| Formula | Symmetry | Theory | Neel temperature [K] | Mean field temperature [K] | Curie Weiss temperature [K] | Magnon bandwidth [meV] | Fastest magnon speed [km/s] | Slowest magnon speed [km/s] |
|---|---|---|---|---|---|---|---|---|
| CrMg₃N₃ | Cmcm | DFT (r2SCAN) | 14 | 37 | -35 | 19 | 6.4 | 2.0 |